Ga2InAlP3As (space group Pm, #6) | GFN1-xTB (tight binding) | Debye characteristic temperature from elastic data 327.8 K